DFT results

* Hf<sub>2</sub>ScN<sub>3</sub>(0001) slab (space group #164): BEEF-vdW, on RPBE's structures energy of adsorption E<sub>ad</sub> of hydrogen at the BEEF-vdW level -1.31 eV
* Cr4Al (space group I4/m), (100) surface, slab: large: BEEF-vdW, on RPBE's structures energy of adsorption E<sub>ad</sub> of hydrogen at the BEEF-vdW level -0.69 eV, energy of adsorption E<sub>ad</sub> of nitrogen at the BEEF-vdW level -1.52 eV, ΔE_H* − ΔE_N* from BEEF-vdW 0.83 eV
* Ni<sub>7</sub>Fe<sub>5</sub>(312) slab (space group #12): BEEF-vdW, on RPBE's structures energy of adsorption E<sub>ad</sub> of hydrogen at the BEEF-vdW level -0.16 eV, energy of adsorption E<sub>ad</sub> of sulfur at the BEEF-vdW level -1.65 eV, ΔE_H* − ΔE_S* from BEEF-vdW 1.48 eV
* PdNi<sub>2</sub>Si<sub>4</sub>(10-11) slab (space group #166): BEEF-vdW, on RPBE's structures energy of adsorption E<sub>ad</sub> of hydrogen at the BEEF-vdW level -0.33 eV, CO adsorption energy (BEEF-vdW) -0.82 eV, BEEF-vdW adsorption energy difference E<sub>ads</sub>(H) − E<sub>ads</sub>(CO) 0.49 eV
* Zr<sub>4</sub>BN(101) slab (space group #74): BEEF-vdW, on RPBE's structures energy of adsorption E<sub>ad</sub> of hydrogen at the BEEF-vdW level -1.29 eV, OH adsorption energy (BEEF-vdW) -2.92 eV, BEEF-vdW adsorption energy difference E<sub>ads</sub>(H) − E<sub>ads</sub>(OH) 1.63 eV
* MgNiSi2 (space group P21/m), (100) surface: BEEF-vdW, on RPBE's structures energy of adsorption E<sub>ad</sub> of hydrogen at the BEEF-vdW level -0.07 eV, CO adsorption energy (BEEF-vdW) -0.89 eV, BEEF-vdW adsorption energy difference E<sub>ads</sub>(H) − E<sub>ads</sub>(CO) 0.82 eV
* Nb<sub>3</sub>B<sub>2</sub>(201) slab (space group #127): BEEF-vdW, on RPBE's structures energy of adsorption E<sub>ad</sub> of hydrogen at the BEEF-vdW level -0.96 eV
* Mn<sub>5</sub>Ge(010) slab (space group #65): BEEF-vdW, on RPBE's structures (remark: relaxed again to a volume 9% smaller than its try's) energy of adsorption E<sub>ad</sub> of hydrogen at the BEEF-vdW level -0.09 eV, CH<sub>3</sub> adsorption energy (BEEF-vdW) 0.41 eV, BEEF-vdW adsorption energy difference E<sub>ads</sub>(H) − E<sub>ads</sub>(CH<sub>3</sub>) -0.49 eV